- PdSr2 (100) [I4/mcm, tetragonal], thickness t = 7.4 Å: SCAN+rVV10 work function φ 2.6 eV